First-principles data

[r2SCAN+rVV10] BaLa2Se4 in Pnma, T = 300 K: phonon thermal conductivity in the a direction inside one 100 nm grain = 0.91 W/m·K, lattice thermal conductivity along the b axis within a single 100 nm grain = 1.7 W/m·K, κL along c in a single 100 nm grain = 0.94 W/m·K
[r2SCAN + spin-orbit coupling] In2Se5 in Cc: Seebeck coefficient S of the undoped material at 900 K = -547 μV K⁻¹
[r2SCAN + spin-orbit coupling] BaCl2·2H2O in P21/c, hole carriers (remark: The holes are so heavy that they may hop rather than move in bands, which the calculation assumes): S at carrier concentration 1e+18 cm⁻³ and T = 600 K = 778 μV K⁻¹, S at carrier concentration 1e+19 cm⁻³ and T = 600 K = 580 μV K⁻¹, S at carrier concentration 1e+20 cm⁻³ and T = 600 K = 382 μV K⁻¹, S at carrier concentration 1e+21 cm⁻³ and T = 600 K = 192 μV K⁻¹
[r2SCAN] RbTlF4 in Pbcm: band center of the strongest IR absorption = 394 cm⁻¹, band strength A of the most intense IR absorption = 218 km/mol, infrared intensity sum = 1095 km/mol, highest polar longitudinal optical phonon frequency = 533 cm⁻¹